Calculated properties

Task: estimate the DFT-HSE06 result for the (110) surface of TiPd2In [Fm-3m] (11.2 Å film) (remark: doubtful: it includes the strain energy of another functional's geometry).
Answer: γ$_{surf}$ 1.40 J m⁻²

Task: estimate the r2SCAN+rVV10 result for the (311) surface of NbMo [Fd-3m] (7.7 Å film).
Answer: N(E) within ~0.2 eV of E$_{F}$ 0.954 states/eV per atom

Task: estimate the DFT-HSE06 result for a neutral sulfur vacancy (V$_\text{S}$) (site 2 of 2) in ordered CdS$_{0.5}$Se$_{0.5}$ [No. 8] (32-atom supercell).
Answer: average displacement of first-nearest-neighbor atoms away from the defect site -0.173 Å and maximum host-atom displacement 0.829 Å

Task: estimate the HISS result for As1 Cu3 S4 [No. 215].
Answer: N(E) within ~0.4 eV of E$_{F}$ 0.026 states/eV per atom

Task: estimate the DFT-r2SCAN result for a (100)-oriented Al2 Ge1 Mg1 N4 surface [No. 121] (11.3 Å thin film).
Answer: EA 5.77 eV

Task: estimate the DFT-r2SCAN result for Sc4BiSe3 [Fmmm].
Answer: N(E) within ~0.4 eV of E$_{F}$ 0.583 states/eV per atom

Q: What does DFT-PBEsol give for Pd1 Pt1 Ta6 [No. 200]?
A: The bulk modulus B is 235 GPa.

Q: What does DFT-r2SCAN give for a slab model of the (010) surface of C1 Fe2 (roughly 10 angstroms thick) (remark: doubtful)?
A: The workfunction is 4.70 eV.